Compound & Space group & Case & Functional & Maximum spin magnetic moment on a single atom [μ_B] \\
\hline
trigonal CrHf$_{2}$N$_{6}$Zr$_{3}$ & P-3m1, #164 & point defect $\mathrm{Sc_{Zr}}$ (site 2 of 2), sublattice concentration 1/9 & HSE06 & 2.223 \\